Calculated properties

Within DFT-r2SCAN, W₂N in No. 141 (remark: not checked against measurements) is found to have a ballistic conductance per cross-sectional area of the bulk crystal for [001] transport at 300 K of 0.722 ×10¹⁵ S/m². Within PBEsol on rescaled r2SCAN geometries, Al₃Hf in No. 139 (D022 structure) (remark: not checked against measurements) is found to have a ballistic conductance per cross-sectional area of the bulk crystal for [111̄] transport at 300 K of 0.485 ×10¹⁵ S/m². Within PBEsol on rescaled r2SCAN geometries, Ti in P63/mmc (remark: not checked against measurements) is found to have a ballistic conductance per cross-sectional area of the bulk crystal for [11̄00] transport at 300 K of 0.630 ×10¹⁵ S/m². Ta2N in P-3m1 was studied in PBEsol + non-self-consistent spin-orbit coupling on rescaled r2SCAN geometries (remark: not checked against measurements), where its ballistic conductance per cross-sectional area of the bulk crystal for [11̄00] transport at 300 K equals 0.659 ×10¹⁵ S/m².